Computed values

| compound | system | method | remark | result |
|---|---|---|---|---|
| reaction of the silicon oxynitride model cluster Si(NH2)2(OH)-OSiH3 with aqueous H2F3⁻ to break the Si–O bond | 3 further explicit waters, etchant at 1 mol/L, associative path | ωB97M-V/SMD//B3LYP-D4 | this method missed its lab check | complexation free energy at 25 °C (reactant complex minus separated reactants) 4.0 kJ mol⁻¹; activation free energy from the separated reactants to the first transition state (Si–F bond formation) at 25 °C 28.3 kJ mol⁻¹; free energy of intermediate 1 (adduct) at 25 °C with respect to the separated reactants -42.2 kJ mol⁻¹; Gibbs free energy of the second transition state (H transfer) relative to the separated reactants at 25 °C -7.9 kJ mol⁻¹; ΔG(IM2) relative to isolated reactants (adduct, T = 25 °C) -35.6 kJ mol⁻¹; relative Gibbs energy of the third transition state (Si-F bond formation, 25 °C, separated reactants = 0) -17.2 kJ mol⁻¹ |
| aqueous cleavage of the Si-Si bond of SiH(OSiH3)(SiH3)-SiH3 (a cluster model of silicon's native oxide) by water (helped by H3PO4) | 3 further explicit waters, etchant at 1 mol/L, associative path | LC-ωPBE-D3(BJ)/SMD//B3LYP-D4 | this method missed its lab check | complexation free energy at 25 °C (reactant complex minus separated reactants) 22.5 kJ mol⁻¹; activation free energy ΔG‡ from the isolated reactants to TS1 at 25 °C (H transfer with formation of the Si-O bond) 114.8 kJ mol⁻¹; free energy of intermediate 1 (adduct) at 25 °C with respect to the separated reactants 103.4 kJ mol⁻¹; Gibbs free energy ΔG at 25 °C of the second transition state, in which the Si–Si bond breaks, referenced to infinitely separated reactants 134.6 kJ mol⁻¹; G(INT2) − G(separated reactants) at 25 °C (bond broken, new group on the center) 98.5 kJ mol⁻¹; Gibbs free energy of the product complex relative to the separated reactants at 25 °C -67.9 kJ mol⁻¹ |
| aqueous-phase reaction of OH⁻ and N(CH3)4⁺ with the silicon cluster model SiF3-SiH3 that breaks the Si–Si bond | 3 further explicit waters, etchant at 1 mol/L, its parts already together, associative path | r²SCAN-D4/SMD//B3LYP-D4 | this method missed its lab check | complexation free energy at 25 °C (reactant complex minus separated reactants) 26.4 kJ mol⁻¹; free energy of intermediate 1 (adduct) at 25 °C with respect to the separated reactants -72.6 kJ mol⁻¹; Gibbs free energy ΔG at 25 °C of the second transition state, in which the Si–Si bond breaks, referenced to infinitely separated reactants -0.4 kJ mol⁻¹; G(INT2) − G(separated reactants) at 25 °C (bond broken, new group on the center) -27.9 kJ mol⁻¹; free energy of the third transition state (2 hydrogen transfers) relative to the isolated reactants at 25 °C -24.8 kJ mol⁻¹; Gibbs free energy of the product complex relative to the separated reactants at 25 °C -178.0 kJ mol⁻¹ |
| Ge–N bond-breaking step in wet etching of surface-oxidized germanium nitride by aqueous HF with H3O⁺ (GeF3-NH2 cluster) | 3 further explicit waters, etchant at 1 mol/L, its parts already together, associative path | PBE0-D3(BJ)/SMD//B3LYP-D4 | this method missed its lab check | complexation free energy at 25 °C (reactant complex minus separated reactants) 22.3 kJ mol⁻¹; activation free energy ΔG‡ from the isolated reactants to TS1 at 25 °C (H transfer with formation of the Ge-F bond) 29.0 kJ mol⁻¹; free energy of intermediate 1 (adduct) at 25 °C with respect to the separated reactants -4.8 kJ mol⁻¹; ΔG(IM2) relative to isolated reactants (adduct, T = 25 °C) -47.7 kJ mol⁻¹; ΔG(25 °C) for separated reactants → TS3 (H transfer accompanying Ge–O formation) -38.1 kJ mol⁻¹; G_rel of the 3rd intermediate (adduct, T = 25 °C, zero at isolated reactants) -78.4 kJ mol⁻¹ |
| Si-Si oxidation in SiH(OH)2-SiH3 (Si cluster model) by aqueous H2O2 + HCl | 3 further explicit waters, etchant at 1 mol/L, its parts already together, multistep oxidation | ωB97M-V/SMD//B3LYP-D4 | this method missed its lab check | complexation free energy at 25 °C (reactant complex minus separated reactants) 10.3 kJ mol⁻¹; free energy of activation from the separated reactants to the first transition state at 25 °C (Si–O bond formation with 2 hydrogen transfers) 54.9 kJ mol⁻¹; Gibbs free energy of the intermediate (adduct) relative to the separated reactants at 25 °C 38.6 kJ mol⁻¹; relative Gibbs energy of TS2 at 25 °C (forming Si-O, breaking Si-Si and O-O, transferring H, separated reactants = 0) 93.3 kJ mol⁻¹; Gibbs free energy of the product complex relative to the separated reactants at 25 °C -546.1 kJ mol⁻¹ |
| the aqueous cleavage of the Si-N bond of Si(OH)3-NHBH2 (a cluster model of SiBN) by HF with H3O⁺ | 3 further explicit waters, etchant at 1 mol/L, its parts already together, associative path | ωB97M-V/SMD//B3LYP-D4 | this method missed its lab check | complexation free energy at 25 °C (reactant complex minus separated reactants) 17.6 kJ mol⁻¹ |
| H3PO4 cleavage of the Si-O bond in Si(C6H5)(OH)2-OSiH3, a cluster model of a low-k film or silane monolayer, in aqueous solution | 3 further explicit waters, etchant at 1 mol/L, associative path | ωB97M-V/C-PCM//B3LYP-D4 | this method missed its lab check | complexation free energy at 25 °C (reactant complex minus separated reactants) 15.9 kJ mol⁻¹; free energy of intermediate 1 (adduct) at 25 °C with respect to the separated reactants 46.7 kJ mol⁻¹; Gibbs free energy of the second transition state (H transfer) relative to the separated reactants at 25 °C 71.5 kJ mol⁻¹; ΔG(IM2) relative to isolated reactants (adduct, T = 25 °C) 58.9 kJ mol⁻¹; free energy of the third transition state (Si-O bond breaking) with respect to the isolated reactants at 25 °C 67.4 kJ mol⁻¹; Gibbs free energy of the product complex relative to the separated reactants at 25 °C 17.3 kJ mol⁻¹ |
| cleavage of the Si–C bond in Si(OH)2F-CH3, a molecular model of low-k organosilicate glass, by the NH2O⁻ ion in water | 3 further explicit waters, etchant at 1 mol/L, associative path | r²SCAN-D4/SMD//B3LYP-D4 | this method missed its lab check | complexation free energy at 25 °C (reactant complex minus separated reactants) -32.1 kJ mol⁻¹; activation free energy from the separated reactants to the first transition state (Si–O bond formation) at 25 °C 7.3 kJ mol⁻¹; free energy of intermediate 1 (adduct) at 25 °C with respect to the separated reactants -10.8 kJ mol⁻¹; free energy of the Si–O bond-forming/H-transfer transition state TS2 at 25 °C relative to the reactants at infinite separation 64.9 kJ mol⁻¹; ΔG(IM2) relative to isolated reactants (adduct, T = 25 °C) 56.3 kJ mol⁻¹; Gibbs energy of the third transition state relative to the separated reactants (Si-C breaking and H transfer, 25 °C) 106.3 kJ mol⁻¹ |
| Si-Si bond oxidation by H2O2 in water (silicon cluster model Si(SiH3)2(OH)-SiH3) | 4 further explicit waters, etchant at 1 mol/L, multistep oxidation | r²SCAN-D4/SMD//B3LYP-D4 | this method missed its lab check | complexation free energy at 25 °C (reactant complex minus separated reactants) 14.9 kJ mol⁻¹; Gibbs free energy of the intermediate (adduct) relative to the separated reactants at 25 °C 63.2 kJ mol⁻¹; relative Gibbs energy of TS2 at 25 °C (forming Si-O, breaking Si-Si and O-O, transferring H, separated reactants = 0) 59.1 kJ mol⁻¹; Gibbs free energy of the product complex relative to the separated reactants at 25 °C -489.0 kJ mol⁻¹ |
| H3PO4-assisted hydrolysis of the Si–N bond in the SiCN cluster model SiF3-N(CH3)SiH3 in aqueous solution | 3 further explicit waters, etchant at 1 mol/L, associative path | r²SCAN-D4/SMD//B3LYP-D4 | this method missed its lab check | complexation free energy at 25 °C (reactant complex minus separated reactants) 21.9 kJ mol⁻¹; activation free energy from the separated reactants to the first transition state (Si–O bond formation) at 25 °C 30.6 kJ mol⁻¹; free energy of intermediate 1 (adduct) at 25 °C with respect to the separated reactants 10.6 kJ mol⁻¹; Gibbs free energy of TS2 (2 H transfers) relative to the separated reactants at 25 °C 23.1 kJ mol⁻¹; ΔG(IM2) relative to isolated reactants (adduct, T = 25 °C) -22.2 kJ mol⁻¹; relative Gibbs energy of the third transition state (Si-O bond formation, 25 °C, separated reactants = 0) -1.3 kJ mol⁻¹ |
| aqueous cleavage of the Si-N bond of SiCl(OH)2-NHSiH3 (a cluster model of nitride with leftover Cl) by two HF | 3 further explicit waters, etchant at 1 mol/L, its parts already together, associative path | LC-ωPBE-D3(BJ)/SMD//B3LYP-D4 | this method missed its lab check | complexation free energy at 25 °C (reactant complex minus separated reactants) 25.9 kJ mol⁻¹; free energy of activation from the separated reactants to the first transition state at 25 °C (Si–F bond formation with 2 hydrogen transfers) 53.5 kJ mol⁻¹; free energy of intermediate 1 (adduct) at 25 °C with respect to the separated reactants 17.9 kJ mol⁻¹; Gibbs free energy of the second transition state (H transfer) relative to the separated reactants at 25 °C 18.3 kJ mol⁻¹; ΔG(IM2) relative to isolated reactants (adduct, T = 25 °C) -12.8 kJ mol⁻¹; free energy of the third transition state (Si-N bond breaking) with respect to the isolated reactants at 25 °C 9.8 kJ mol⁻¹ |
| the aqueous cleavage of the Si-N bond of Si(OSiH3)2(NH2)-NHSiH3 (a cluster model of silicon oxynitride) by two HF | 3 further explicit waters, etchant at 1 mol/L, its parts already together, associative path | ωB97M-V/C-PCM//B3LYP-D4 | this method missed its lab check | complexation free energy at 25 °C (reactant complex minus separated reactants) 9.9 kJ mol⁻¹; activation free energy ΔG‡ from the isolated reactants to TS1 at 25 °C (H transfer with formation of the Si-F bond) 14.0 kJ mol⁻¹; free energy of intermediate 1 (adduct) at 25 °C with respect to the separated reactants -21.4 kJ mol⁻¹; Gibbs free energy of TS2 (2 H transfers) relative to the separated reactants at 25 °C -1.1 kJ mol⁻¹; ΔG(IM2) relative to isolated reactants (adduct, T = 25 °C) -10.3 kJ mol⁻¹; G_rel of the 3rd intermediate (adduct, T = 25 °C, zero at isolated reactants) -74.8 kJ mol⁻¹ |
| attack of aqueous HF on Si(SiH3)3–H (molecular model of Si) with Si–H bond rupture | 6 further explicit waters, etchant at 1 mol/L, associative path | LC-ωPBE-D3(BJ)/SMD//B3LYP-D4 | this method missed its lab check | complexation free energy at 25 °C (reactant complex minus separated reactants) 25.0 kJ mol⁻¹; Gibbs free energy of the intermediate (adduct) relative to the separated reactants at 25 °C 93.2 kJ mol⁻¹; ΔG‡ of TS2 (Si–H scission with H transfer, 25 °C) measured from the separated reactants 100.2 kJ mol⁻¹; Gibbs free energy of the product complex relative to the separated reactants at 25 °C -11.9 kJ mol⁻¹ |
| the aqueous cleavage of the Si-O bond of Si-OH at a corner of the cage Si4O6, whose other corners bear H (a cluster model of SiO2) by HF | 3 further explicit waters, etchant at 1 mol/L, associative path | ωB97M-V/SMD//B3LYP-D4 | this method missed its lab check | complexation free energy at 25 °C (reactant complex minus separated reactants) 22.3 kJ mol⁻¹; free energy of the third transition state (Si-O bond breaking) with respect to the isolated reactants at 25 °C 37.0 kJ mol⁻¹ |
| the aqueous cleavage of the Si-O bond of Si(CH3)2-O in the ring Si(CH3)2O(SiH2O) (a cluster model of a low-k organosilicate) by acid hydrolysis with H3O⁺ | 3 further explicit waters, etchant at 1 mol/L, associative path | LC-ωPBE-D3(BJ)/SMD//B3LYP-D4 | this method missed its lab check; probably too high, as the hydronium must stay beside the bond | complexation free energy at 25 °C (reactant complex minus separated reactants) 34.9 kJ mol⁻¹; activation free energy from the separated reactants to the first transition state (Si–O bond formation) at 25 °C 52.5 kJ mol⁻¹; Gibbs free energy of the intermediate (adduct) relative to the separated reactants at 25 °C 49.6 kJ mol⁻¹; G_rel of transition state 2 (H transfer and Si–O bond rupture, 25 °C, zero at the isolated reactants) 48.3 kJ mol⁻¹; Gibbs free energy of the product complex relative to the separated reactants at 25 °C -53.8 kJ mol⁻¹ |
| aqueous cleavage of the Ge-Ge bond of Ge(GeH3)3-GeH3 (a cluster model of germanium) by F⁻ with NH4⁺ | 3 further explicit waters, etchant at 1 mol/L, its parts already together, direct path with no adduct | ωB97M-V/SMD//B3LYP-D4 | this method missed its lab check | complexation free energy at 25 °C (reactant complex minus separated reactants) 27.0 kJ mol⁻¹; G_rel of the intermediate after bond scission and attachment of a new group to the center (25 °C, reference: separated reactants) 142.3 kJ mol⁻¹; Gibbs free energy of the second transition state (H transfer) relative to the separated reactants at 25 °C 168.5 kJ mol⁻¹; Gibbs free energy of the product complex relative to the separated reactants at 25 °C 67.3 kJ mol⁻¹ |